Simulation summary

D019 MoIr3 | PBEsol | density of states N(E) averaged over approximately E_F ± 0.4 eV 0.637 states/eV per atom
Nb4NiPt [P4mm] | r2SCAN+rVV10 | density of states N(E) averaged over approximately E_F ± 0.4 eV 0.827 states/eV per atom | excess enthalpy over a mechanical mixture of P4/nmm Nb2Pt and P4/nmm Nb2Ni -8.693 meV per atom
Zr6FeAs2 [P-62m], Sn(As) defect, sublattice concentration 1/6 | MS1 | density of states N(E) averaged over approximately E_F ± 0.4 eV 0.916 states/eV per atom
InMnTiS3 [Cmcm], S(Ti)^0 defect, 36-atom simulation cell | PBEsol (remark: not the ground state) | density of states N(E) averaged over approximately E_F ± 0.4 eV 0.572 states/eV per atom | spin polarization P close to the Fermi level -26.21 % | M_tot per cell 15.77 μB | max. atomic spin moment m_s 2.647 μB
WHfTeS3 [Cm] | rev-vdW-DF2 | density of states N(E) averaged over approximately E_F ± 0.4 eV 0.499 states/eV per atom
Li2ScMnS4 [P2/m] | HSE06 | density of states N(E) averaged over approximately E_F ± 0.4 eV 0.082 states/eV per atom | spin polarization P close to the Fermi level 98.68 % | max. atomic spin moment m_s 4.011 μB
AgInSe2 [R-3m] | r2SCAN-L | density of states N(E) averaged over approximately E_F ± 0.4 eV 0.325 states/eV per atom
MgSc2CSb [P4/mmm] | HSE06 | density of states N(E) averaged over approximately E_F ± 0.4 eV 0.323 states/eV per atom
MnCuFeGe3 [Imma] | PBEsol | density of states N(E) averaged over approximately E_F ± 0.4 eV 0.603 states/eV per atom | spin polarization P close to the Fermi level -18.77 % | max. atomic spin moment m_s 1.055 μB | excess enthalpy over a mechanical mixture of Cmmm Mn2FeGe3 and Cmmm Cu2FeGe3 6.559 meV per atom
MnPd3 [P63/mmc] | r2SCAN | density of states N(E) averaged over approximately E_F ± 0.4 eV 0.726 states/eV per atom | spin polarization P close to the Fermi level -23.95 % | max. atomic spin moment m_s 4.287 μB; vs experiment: MnPd3 (long-period Cu3Au-type superlattice, I4/mmm): ordered moment = 4.1 μB (powder, for Mn, neutron diffraction)
AgBrCl, Vac(Ag)^0 defect in a sheet, 36-atom simulation cell | HSEsol (remark: doubtful: the run may have ended in a false, metastable or unconverged electronic or spin state) | density of states N(E) averaged over approximately E_F ± 0.4 eV 0.568 states/eV per atom
Pt9Pd2Sb [P4/mmm], Ag(Pd) defect, sublattice concentration 1/8 | r2SCAN+rVV10+SOC | density of states N(E) averaged over approximately E_F ± 0.4 eV 1.031 states/eV per atom